We ran DFT (LDA) on TiIr₈ (I4/mmm) (remark: doubtful: it includes the strain energy of another functional's geometry) and found that its formation energy is -0.26 eV/atom.
When TlGeF2Br (P21/m) is calculated with DFT (LDA) (remark: doubtful: it includes the strain energy of another functional's geometry), the formation energy is -1.66 eV/atom.
We ran DFT-PBEsol on Ti₅Ge (Cmmm) and found that its formation energy is -0.29 eV/atom.
When PdAuCuSn₂ (P3m1) is calculated with DFT-PBEsol, the formation energy is -0.23 eV/atom.
We ran PET-OMat-S (machine-learned potential) on CaCo₂N₂ (I4/mcm) and found that its formation energy is -0.36 eV/atom.
When InGaAl3Sb5 (R3m) is calculated with MACE-MPA-0 (machine-learned potential), the formation energy is -0.15 eV/atom.
When Ba2Bi2O2Te3 (C2/m) is calculated with SevenNet-0 (machine-learned potential), the formation energy is -1.39 eV/atom.
When ZrAgAl (Cmcm) is calculated with PET-OMAD-S (machine-learned potential), the formation energy is -0.31 eV/atom.